Q: What does PBEsol give for ruthenium-site vanadium in O₆RuSnSr₂ (#87) (1 out of 4)?
A: The density of states within about 0.4 eV of the Fermi level is 0.364 states/eV per atom, the spin polarisation near the Fermi level is -79.87 %, the net spin moment of the cell is 5.001 μB and the largest spin moment on one atom is 0.980 μB.